B3LYP-D4/C-PCM run on second reaction intermediate (IM2) in the aqueous-phase In–Sb scission of the InSb model cluster In(OH)2(H2O)-SbH2 by HBr, 3 further explicit waters, etchant at 1 mol/L, its parts already together, a path on which the metal first binds the new group; at this point: with the bond whole and a new group other than water on the metal finished: length of the In–Sb bond to the leaving group = 3.095 angstrom, new In–Br bond length = 2.664 angstrom, new bond–leaving group bond angle = 95 degrees